[DFT-HSE06] CeCa2O2F4 (P-3m1, No. 164): calculated least direct gap = 4.08 eV
[DFT-HSE06] CeLi2Cl6 (P-31m, No. 162): calculated least direct gap = 3.22 eV
[DFT-HSE06] SnAlAgSe4 (I-4, No. 82): calculated least direct gap = 2.04 eV, calculated band gap with spin-orbit coupling = 1.96 eV [expt.: SnAlAgSe4 (tetragonal): band gap 1.85 eV]
[DFT-HSE06] Si2N2IBr (C2, No. 5): calculated least direct gap = 4.38 eV
[DFT-r2SCAN] IrK3Cl6 (R-3, No. 148): calculated least direct gap = 2.61 eV
[DFT-HSE06] tetragonal KSbF6 (P42/mcm, No. 132): calculated least direct gap = 7.74 eV
[HSE06+D3] InBiSe2S (R3m, No. 160): calculated least direct gap = 1.13 eV, density = 6.92 g/cm³, energy above competing phases = 21 meV/atom
[DFT-HSE06] spinel Cr2HgO4: calculated least direct gap = 3.13 eV, calculated band gap with spin-orbit coupling = 2.44 eV, density = 7.52 g/cm³ [expt.: density 7540 kg/m³ (cubic F)]
[DFT-HSE06] AuS2 (C2/c): calculated least direct gap = 2.05 eV
[DFT-r2SCAN] Th2SrN2F4 (I4/mmm, No. 139): calculated least direct gap = 3.31 eV
[DFT-r2SCAN] Li2Te (Fd-3m, No. 227): calculated least direct gap = 1.37 eV
[DFT-HSE06] Ga2CaBr5Cl (P212121, No. 19): calculated least direct gap = 4.58 eV